Simulation summary

r2SCAN+rVV10 with HSE06 band edges gives orthorhombic PdSe₂(001) on top of trigonal Pr₂O₂Se(011̄1) (remark: 4f levels left out) a barrier height for holes going from PdSe₂ to Pr₂O₂Se of 0.520 eV. r2SCAN+rVV10 with HSE06 band edges predicts that cubic ZnSe(110) on top of orthorhombic Sr₂In₂O₅(100) has a barrier height for holes going from ZnSe to Sr₂In₂O₅ of 0.530 eV and a barrier height for electrons going from Sr₂In₂O₅ to ZnSe of 0.573 eV. r2SCAN+rVV10 with HSE06 band edges predicts that cubic Cu₃NbSe₄(100) on top of tetragonal Cu₂CdGeSe₄(001) has a barrier height for holes going from Cu₃NbSe₄ to Cu₂CdGeSe₄ of -0.427 eV and a barrier height for electrons going from Cu₂CdGeSe₄ to Cu₃NbSe₄ of 0.894 eV. r2SCAN+rVV10 with HSE06 band edges predicts that hexagonal WSe₂(0001) on top of rhombohedral SrNiF₆(112̄0) has a barrier height for holes going from WSe₂ to SrNiF₆ of 3.55 eV and a barrier height for electrons going from SrNiF₆ to WSe₂ of 1.13 eV. r2SCAN+rVV10 with HSE06 band edges gives Fm-3m PbS(110) on Pm-3m CsPbBr3(110), fit 2 a barrier height for holes going from PbS to CsPbBr₃ of -0.112 eV and a barrier height for electrons going from CsPbBr₃ to PbS of -0.690 eV. r2SCAN+rVV10 with HSE06 band edges gives orthorhombic AlGaN₂(100) [wurtzite (11-20)] on top of monoclinic NdNbO₄(010) (remark: 4f levels left out) a barrier height for holes going from AlGaN₂ to NdNbO₄ of 1.52 eV and a barrier height for electrons going from NdNbO₄ to AlGaN₂ of 0.720 eV. r2SCAN+rVV10 with HSE06 band edges gives rhombohedral NaTmS₂(101̄4) on top of tetragonal CuGaSe₂(110), fit 2 (remark: 4f levels left out) a barrier height for holes going from NaTmS₂ to CuGaSe₂ of -1.76 eV and a barrier height for electrons going from CuGaSe₂ to NaTmS₂ of 0.0433 eV. r2SCAN+rVV10 with HSE06 band edges predicts that cubic BaZrO₃(110) on top of cubic MgTe₂(110) has a barrier height for holes going from BaZrO₃ to MgTe₂ of -2.39 eV and a barrier height for electrons going from MgTe₂ to BaZrO₃ of 0.549 eV.